Within RPBE, a 6-atom Pd cluster on Ag(111) (lowest form found, unreacted with the surface) (remark: the same calculation in r2SCAN+rVV10 missed its lab check; rests on an intact structure that is metastable against reacting with the surface; this method wrongly makes the bulk metal magnetic) is found to have a formation energy per atom with respect to bulk metal of 0.58 eV.

Within r2SCAN+rVV10, a cluster of 3 Co atoms on the clean rutile TiO2(110) surface (lowest total energy among the structures sampled, no cluster-surface reaction) (remark: this method missed its lab check; an atom lies within the surface; the lowest form lies wholly beneath the top layer; depends on the slab's thickness; the reference is hcp Co, though this method puts fcc lower) is found to have a formation energy per atom with respect to bulk metal of 1.65 eV.

the W_6 cluster on α-cristobalite SiO2(101) (2.4 OSiMe3/nm², 2.4 OH/nm²) (lowest total energy among the structures sampled, no cluster-surface reaction) was studied in r2SCAN+rVV10 (remark: this method missed its lab check; may include a change of the surface itself; an atom lies within the surface; rests on an intact structure that is metastable against reacting with the surface), where its formation energy per atom with respect to bulk metal equals 3.70 eV, its E_b = (E_slab + n E_atom − E_cluster/slab)/n equals 4.65 eV, its dissociation energy into adsorbed 4-atom and 2-atom clusters equals 7.18 eV and its dissociation energy into adsorbed 3-atom and 3-atom clusters equals 7.87 eV.